DFT results

Calculations on HgNaH$_3$ in Pm$\bar{3}$m with WC yield a density of states within about 0.4 eV of the Fermi level of 0.106 states/eV per atom and a highest zone-centre vibration of the computed cell of 1249 cm⁻¹.
As measured, Sr (fcc, Fm-3m) has a work function of 2.74 eV (photoelectric). With DFT-LDA, we obtain for the (110) surface of Sr in Im-3m (13.2 Å film) a work function of 1.29 eV.
Calculations on a slab model of the (010) surface of AlGaInAs$_3$ (approximately 10 Å in thickness, {100}-oriented with respect to the parent tetragonal axes) with DFT (r2SCAN) yield an electron affinity of 4.15 eV.
Calculations on PbSnSr$_6$O$_2$ in Fm$\bar{3}$m with MACE-MPA-0 (machine-learned potential) yield a transverse speed of sound in a polycrystal of 2.564 km/s and an elastic Debye temperature of 278.3 K.
With PET-OMat-S (machine-learned potential), we obtain for the (110) SnNiCuAg surface in F$\bar{4}$3m (t$_{film}$ = 4.4 Å) a surface energy of 0.81 J/m2.
With r2SCAN+SOC, we obtain for the (110) PtLaGe surface in I4$_1$md (t$_{film}$ = 6.0 Å) (remark: doubtful: it includes the strain energy of another functional's geometry) a surface energy of 1.12 J/m2.
With PET-OMAD-S (machine-learned potential), we obtain for MoTiN$_2$ in P$\bar{6}$m2 an elastic constant C44 of 179.4 GPa.
With DFT (r2SCAN), we obtain for Zn$_{\mathrm{Pt}}$ in L12-ordered Pt$_3$Ni (16.7% Zn-doped) a density of states within about 0.4 eV of the Fermi level of 0.820 states/eV per atom, a spin polarisation near the Fermi level of -35.09 % and a largest spin moment on one atom of 0.900 μB.
Experimentally, CdSb (Pbca) has a = 6.471 Å (286 K, on the paper's own axes). With DFT (r2SCAN), we obtain for CdSb in Pbca a lattice constant a of 6.543 Å, a lattice constant b of 8.326 Å and a lattice constant c of 8.640 Å.
Experiment gives ZnO (hexagonal, P63mc) an electron affinity of 4.57 eV. With DFT-LDA, we obtain for the (110) zincblende ZnO surface (t$_{film}$ = 6.4 Å) an electron affinity of 4.93 eV.
With DFT (PBEsol), we obtain for the (100) surface of RuO2 in P42/mnm (6.7 Å film) a mean distance to the nearest neighbour of 1.907 Å, a distance between the film's outermost nuclei of 6.364 Å and a shortest distance between two atoms of 1.893 Å.
Calculations on the (001) surface of MoPt2 in Immm (12.4 Å film) with r2SCAN+rVV10 (remark: doubtful: it includes the strain energy of another functional's geometry) yield a surface energy of 2.85 J/m2.